First-principles data

We ran r²SCAN on Ga5N3As2 [#5] and found that its formation energy is -0.3 eV per atom.